- zincblende zinc(II) sulfide (F-43m, cubic), -0.5% biaxial strain in the (111) plane: CHGNet 0.3.0 (machine-learned potential) energy relative to the unstrained cell 0.247 meV/atom, mean in-plane stress, positive in tension -0.502 GPa
- InGaN<sub>2</sub> (P3m1, trigonal), at 6 GPa: DFT-LDA volume 13 Å³ per atom
- Pb2CuO2Br (R-3m): revTPSS electron effective mass 0.60 electron masses
- LiNa<sub>2</sub>SbI<sub>6</sub> (P4/m, tetragonal): SevenNet-l3i5+D3(BJ) (machine-learned potential) lowest optical phonon at the zone centre (negative if imaginary) -64.64 cm⁻¹
- GeSi11 (Cm): GFN1-xTB (tight binding) volume 22 Å³ per atom
- ScFe2 (Fd-3m): RPBE density of states within about 0.2 eV of the Fermi level 0.712 states/eV per atom, spin polarisation near the Fermi level 21.99 %, largest spin moment on one atom 1.648 μB
- fluorite-type CoSi2 (Fm-3m): DFT (PBE) density 4.934 g/cm³, mean distance to the nearest neighbour 2.326 Å, lattice constant a 5.371 Å, mean distance from the Co site to its 8 nearest neighbours 2.326 Å; vs expt.: density = 4.95 g/cm³ (cubic), a = 5.376 Å (fluorite type)
- hexagonal lanthanum oxysulphide: DFT (PBEsol) static dielectric constant 16